{"compound": "Pb3Te4Zn", "space_group": "C2/m", "method": "r2SCAN", "density [g/cm³]": 7.801, "mean distance to the nearest neighbour [Å]": 3.050, "lattice constant a [Å]": 14.87, "lattice constant b [Å]": 4.465, "lattice constant c [Å]": 7.808, "β of the conventional cell [°]": 100.5}
{"compound": "KMgO2Rb", "space_group": "I4mm", "method": "r2SCAN", "density [g/cm³]": 2.684, "mean distance to the nearest neighbour [Å]": 2.208, "lattice constant a [Å]": 3.975, "mean distance from the Mg site to its 2 nearest neighbours [Å]": 1.822}
{"compound": "B3InN3P", "space_group": "R3m", "method": "r2SCAN", "density [g/cm³]": 4.738, "mean distance to the nearest neighbour [Å]": 1.616, "lattice constant a [Å]": 2.992, "lattice constant c [Å]": 29.87, "mean distance from the In site to its 3 nearest neighbours [Å]": 2.050}
{"compound": "NbO4Y", "space_group": "P2/c", "method": "r2SCAN", "density [g/cm³]": 5.565, "mean distance to the nearest neighbour [Å]": 1.969, "lattice constant a [Å]": 5.107, "lattice constant b [Å]": 5.432, "lattice constant c [Å]": 5.314, "β of the conventional cell [°]": 95.65, "experiment": "NbO4Y (β-fergusonite, C2/c): density = 5.57 g/cm³ (calculated from cell)"}
{"compound": "AsB2P", "space_group": "P3m1", "system": "2/2 superlattice", "method": "r2SCAN", "density [g/cm³]": 4.182, "mean distance to the nearest neighbour [Å]": 1.999, "lattice constant a [Å]": 3.279, "lattice constant c [Å]": 10.88, "mean distance from P to its 4 nearest neighbours [Å]": 1.995, "mean distance from As to its 4 nearest neighbours [Å]": 2.043}
{"compound": "BrClCs2F4", "space_group": "P2/m", "method": "r2SCAN", "density [g/cm³]": 3.497, "mean distance to the nearest neighbour [Å]": 2.202, "lattice constant a [Å]": 5.722, "lattice constant b [Å]": 4.952, "lattice constant c [Å]": 7.661, "β of the conventional cell [°]": 90.41}
{"compound": "Ag2GeTe3", "space_group": "Cmc2_1", "method": "r2SCAN", "density [g/cm³]": 5.916, "mean distance to the nearest neighbour [Å]": 2.652, "lattice constant a [Å]": 13.33, "lattice constant b [Å]": 7.723, "lattice constant c [Å]": 7.319, "mean distance from Te to its nearest neighbour [Å]": 2.600}
{"compound": "Ag2AlInZn2Zr2", "space_group": "P-4m2", "method": "r2SCAN", "density [g/cm³]": 7.745, "mean distance to the nearest neighbour [Å]": 2.835, "lattice constant a [Å]": 4.648, "lattice constant c [Å]": 6.656, "mean distance from the Zn site to its 14 nearest neighbours [Å]": 3.048}